Calculated properties

According to r²SCAN, a neutral N-site vacancy (V_N) in LiMoN2 (P63/mmc, no. 194) (N-rich limit) has a formation energy of -1.3 eV.
According to r2SCAN+rVV10, a neutral Se vacancy in Ag2HgGeSe2S2 (C2) (Se-rich) has a formation energy of 1.5 eV.
At the r²SCAN level, a neutral Zn-site vacancy (V_Zn) in GaNO2Zn2 (Cmc21, no. 36) (Zn-rich limit) shows a formation energy of 5.1 eV.
According to r²SCAN, a neutral S-site vacancy (V_S) in cubic CdS (F-43m, no. 216) (S-rich limit) has a formation energy of 3.0 eV.
According to r2SCAN+rVV10, a neutral O-site vacancy (V_O) in ilmenite-type O3SbTl (O-rich limit) has a formation energy of 3.9 eV.
At the r²SCAN level, a neutral La vacancy in La2ZrO5 (Pnma) (La-rich) shows a formation energy of 12.2 eV.
According to r²SCAN, a neutral Co vacancy in Zr6Co7Al16 (Fm-3m) (Co-rich) has a formation energy of 1.6 eV.
According to GGA-PBEsol, a neutral Zn-site vacancy (V_Zn) in PdTi3Zn2 (P4mm, no. 99) (Zn-rich limit) has a formation energy of 1.4 eV.
According to r²SCAN, a neutral N-site vacancy (V_N) in Hf2N2Ti (Immm, no. 71) (N-rich limit) has a formation energy of 4.0 eV.
According to r²SCAN, a neutral N vacancy in Ba6SnSbN2 (P-6m2) (N-rich) has a formation energy of 0.3 eV.
According to r²SCAN, a neutral Al vacancy in YAg2Al3 (P6/mmm) (Al-rich) has a formation energy of 0.7 eV.
At the r2SCAN+rVV10 level, a neutral Cd-site vacancy (V_Cd) in CdHg2MgSe4 (I-42m, no. 121) (Cd-rich limit) shows a formation energy of 3.2 eV.
At the r²SCAN level, a neutral O-site vacancy (V_O) in Bi2O5Ti (Cmc21, no. 36) (O-rich limit) shows a formation energy of 3.7 eV.
At the r2SCAN+rVV10 level, a neutral Se-site vacancy (V_Se) in AgCd2GaS2Se2 (Cm, no. 8) (Se-rich limit) shows a formation energy of 1.3 eV.
At the r²SCAN level, a neutral O-site vacancy (V_O) in MoO6Sc2 (P42/mnm, no. 136) (O-rich limit) shows a formation energy of 4.1 eV.
At the r2SCAN+rVV10 level, a neutral Se-site vacancy (V_Se) in BeCd3Se4 (I-42m, no. 121) (Se-rich limit) shows a formation energy of 2.7 eV.
At the r2SCAN+U level, a neutral Ni-site vacancy (V_Ni) in NiO6Si2Zn (Pbca, no. 61) (Ni-rich limit) shows a formation energy of 5.6 eV.
At the r²SCAN level, a neutral Zn-site vacancy (V_Zn) in CaPt2Zn4 (P42/mnm, no. 136) (Zn-rich limit) shows a formation energy of 1.4 eV.
According to r²SCAN, a neutral O vacancy in Ba2Ta2O7 (Cmcm) (O-rich) has a formation energy of 5.9 eV.
At the r²SCAN level, a neutral Ga vacancy in ThIrGa (P-62m) (Ga-rich) shows a formation energy of 2.2 eV.
According to r2SCAN+rVV10, a neutral Se-site vacancy (V_Se) in Cd3SSe2 (Cc, no. 9) (Se-rich limit) has a formation energy of 2.9 eV.
At the r²SCAN level, a neutral Zn-site vacancy (V_Zn) in As2BaZn2 (P-3m1, no. 164) (Zn-rich limit) shows a formation energy of 1.9 eV.
According to r²SCAN, a neutral Ti-site vacancy (V_Ti) in NbSiTi2 (Cmcm, no. 63) (Ti-rich limit) has a formation energy of 3.2 eV.
According to r2SCAN+D4, a neutral Te-site vacancy (V_Te) in GeSiTe3 (P-31m, no. 162) (Te-rich limit) has a formation energy of 1.4 eV.